Simulation summary

Ba3Mg4Sn4 (space group #71) was studied in DFT (r2SCAN), where its energy of the cheapest swap of two unlike atoms equals 1.95 eV.
Within DFT (r2SCAN), NaDyO2 (space group C2/c) is found to have a shear modulus of 66 GPa and a Young's modulus of 163 GPa.
Within DFT (r2SCAN), CaGd2O4 (space group #62) is found to have a largest atomic moment of 6.85 μB, a magnetisation of 0.00 T and a lead of parallel spins over the best other order of -4 meV per magnetic atom.
The (10-10) surface of BaBAsO5 (space group P3121) was studied in G₀W₀@r2SCAN, with the vacuum from r2SCAN, where its electron affinity by G0W0 at the most stable face equals 1.91 eV and its ionisation energy by G0W0 at the most stable face equals 9.15 eV.
Within DFT (r2SCAN), MnAu4 (space group #87) is found to have a bulk modulus of 142 GPa.
A (10-14) slab of Sm4Mg3Al (space group #166) was studied in DFT (r2SCAN), where its surface energy equals 1.1 J/m2.
Sc3CuO (space group #167) was studied in r2SCAN+rVV10, where its theoretical band gap equals 0.0 eV.
MgMoO4 (space group P-1) was studied in DFT (r2SCAN), where its bulk modulus equals 130 GPa.
Within hybrid DFT (HSE06), Tl3Al13S21 (space group #8) is found to have an energy of formation of -1.2 eV/atom.
Within DFT (r2SCAN), Hf2ZrO (space group #9) is found to have a bulk modulus of 152 GPa.
Within DFT (r2SCAN), Fe5RhAl6 (space group #10) is found to have a shear modulus of 79 GPa and a Young's modulus of 197 GPa.
Within r2SCAN+rVV10, Na2MgBr4 (space group #65) is found to have an energy of formation of -1.8 eV/atom.